Simulation summary

Formula, Space group, Method, Remark, Heat of formation [eV/atom]
NiPtRu2, "P3m1, trigonal", SCAN, doubtful: it includes the strain energy of another functional's geometry, 0.05
NiRu, "R-3m, rhombohedral", revTPSS, doubtful: it includes the strain energy of another functional's geometry, 0.18